CdTe3Zn2 (No. 156) by DFT (r2SCAN) -> length of lattice vector a 4.418 Å, c-axis lattice parameter 21.81 Å
Al2AsB4N5 (No. 146), cadmium dopant on an aluminum site (site 2 of 2), 1 in 8 by DFT (r2SCAN) -> M_tot per cell 1 Bohr magnetons, largest atomic spin magnetic moment 0.119 Bohr magnetons